Simulation summary

B2GP-PLYP-D3(BJ)//ωB97X-D3(BJ) predicts that electron-impact ion-pair formation from gas-phase GeCl3(OH) giving GeCl2(OH)⁺ and Cl⁻ (remark: not checked against measurements) has a thermodynamic threshold energy at 0 K of 8.55 eV. B2GP-PLYP-D3(BJ)//ωB97X-D3(BJ) gives the gas-phase dissociative ionization e⁻ + SiF2(NHtBu) → SiF2 + NHtBu⁺ (rearranged) + 2 e⁻ (remark: not checked against measurements) a thermodynamic threshold energy at 0 K of 7.31 eV.